SmCuGe (space group P4/nmm, #129) | N12 (remark: not the ground state) | density of electronic states g(E) within roughly 0.2 eV on either side of the Fermi level 2.256 states/eV per atom | spin polarisation in the vicinity of the Fermi level 80.40 % | maximum site-projected spin moment 5.479 μB